When a (110)-oriented surface of orthorhombic Sn4Pd (Ccce, orthorhombic) (film thickness 8.4 Å) is calculated with PBEsol, the density of states within about 0.2 eV of the Fermi level is 0.450 states/eV per atom.
We ran PBE on a (110)-oriented surface of tetragonal Ru2VY (P4/mmm, tetragonal) (film thickness 6.5 Å) and found that its density of states within about 0.2 eV of the Fermi level is 0.850 states/eV per atom.
When a (100)-oriented surface of orthorhombic VNbAsP (Imm2, orthorhombic) (film thickness 6.6 Å) is calculated with PBE, the density of states within about 0.2 eV of the Fermi level is 0.881 states/eV per atom.
We ran LDA on orthorhombic Ti7Hf2 (Amm2, orthorhombic) and found that its density of states within about 0.2 eV of the Fermi level is 0.939 states/eV per atom.